HSE06@PBE predicts that Sn5ZnO6 in Pmm2 (+1% uniaxial strain along [010]) has a calculated band gap of 0.6 eV. HSE06 hybrid DFT predicts that Sc2MgC2 in No. 187 (biaxially strained by +0.5% in the (0001) plane) has a calculated band gap of 0.7 eV.